Computed values

Fe$_2$NiSi (Imm2) / PET-OMat-S (machine-learned potential) / highest Γ-point phonon frequency of the simulation cell: 319.3 1/cm
Mg2PbSnTe4 (P2/m) / M08-HX / calculated minimum vertical band gap: 2.572 eV